Crystal, Case, Method, Minimum Mo–Mo bond length [Å], Maximum bond distance r_max(Mo–Mo) [Å], d(Mo–F_ads) [Å]
bare Mo(110), "surface Mo atom (bonded to 10 Mo, and to F of the adsorbate; level with the adsorbate-free surface's top heavy atom; one of 2 alike) beside intact adsorbed CF3, coverage 0.89 per nm²", r2SCAN+rVV10, 2.67, 3.16, 2.36